First-principles data

amorphous oxide with a metal composition of In:Ga:Zn = 1:3:2, O atom (bonded to 3 Ga; 3.63 Å from the defect) at interstitial H (charge -1; as a hydroxyl; nearest metals Zn at 2.4 Å, In at 2.7 Å, In at 2.8 Å, Ga at 2.8 Å and Ga at 3.0 Å) by r²SCAN (remark: not checked against measurements; a learned potential made the glass; it may ionize in a larger cell; metals trap two of the electrons, and in HSE06 such forms are almost never as stable as charge +1; without the cell's charged background, about 0.2 eV higher per unit of positive charge; with the core hole its sign may differ) => initial-state oxygen 1s core-electron binding energy minus its mean value in the film without defects -0.04 eV, change in the atom's initial-state O 1s binding energy on introducing the defect 0.03 eV
tetragonal (P42/nmc) Hf0.5Zr0.5O2 doped with 12.5 at.% Sn (cation basis), zero stress, one Hf14Zr14Sn4O64 special quasirandom structure (SQS) by r²SCAN (remark: not checked against measurements; the tetragonal cell is distorted, and is tetragonal only on average) => direction-averaged optical permittivity 4.80
InGaZnO4 with an amorphous structure, Zn atom (neighbours O at 1.94, 1.94, 2.12, 2.16 and 2.49 Å; nearest metal Zn at 2.89 Å; 4.74 Å from the defect) at an O vacancy (charge +1; the missing O was bonded to 1 In, 1 Ga and 2 Zn; nearest metals Ga at 1.9 Å, Zn at 2.2 Å, Zn at 2.3 Å, In at 2.5 Å and Zn at 3.3 Å) by HSE06 on r2SCAN geometries (remark: a learned potential made the glass; it may ionize in a larger cell; this form is never the stable one in HSE06) => l = 0 component of the spin population in the atom's PAW augmentation sphere 0.006 electrons, spin-up minus spin-down p occupancy of the atom's PAW sphere 0.004 electrons, local d spin magnetization in the PAW sphere 0.001 electrons
bare W(110), reaction Mo(PhEt)2 → C16H19Mo* + H* (by C-H scission; Mo(PhEt)2 = bis(ethylbenzene)molybdenum) at a full inhibitor layer of butanal (bound by butanal → C4H7O* + ½ H2; 4.0 per nm²), 1.48 nm² cell by r2SCAN+rVV10 => transition-state Bader charge of the reacting W atom 0.25 e, transition-state Bader charge of the reacting C atom -0.24 e, transition-state Bader charge of the reacting H atom -0.15 e
WF6 + HCOOH → W(HCOO)F5 + HF (gas-phase protonolysis) by transition-state theory with Eckart tunneling on r2SCAN-D4//ωB97X-D3(BJ) (ωB97X-V for some structures) (remark: the same calculation in ωB97M-V missed its lab check on rates) => decadic logarithm of the reaction rate constant in cm³ per molecule per second at 100 °C in the high-pressure limit -22.1, decadic logarithm of the reaction rate constant in cm³ per molecule per second at 200 °C in the high-pressure limit -20.4, decadic logarithm of the reaction rate constant in cm³ per molecule per second at 300 °C in the high-pressure limit -19.3, decadic logarithm of the reaction rate constant in cm³ per molecule per second at 400 °C in the high-pressure limit -18.4
tetragonal (P42/nmc) phase of HfO2 doped with Fe on 12.5% of cation sites, with 3.12% of the O sites vacant for charge compensation, zero stress, one Hf28Fe4O62 special quasirandom structure (SQS) by HSE06 on r2SCAN+rVV10 geometries (remark: the same calculation in r2SCAN+rVV10 missed its lab check; the tetragonal cell is distorted, and is tetragonal only on average) => E − E_Pca2_1 -11.6 meV per formula unit
gaseous ZnCl2(C2H4), name: dichloro(ethylene)zinc by ωB97X-D3(BJ) => distance between the central Zn atom and a coordinating Cl atom 2.123 Å, distance between the central Zn atom and a coordinating C atom 2.559 Å, C2H4-Zn-Cl angle 102 degrees, θ(Cl–Zn–Cl) 156 deg
amorphous In-Zn-O with In:Zn = 1:3, O atom (bonded to 1 In and 3 Zn at 1.92 to 2.14 Å), quenched structure 2, no defects by r2SCAN with semicore states (remark: such values missed their lab check; a learned potential made the glass) => ¹⁷O quadrupole coupling C_Q (eQV_zz/h) -2.29 MHz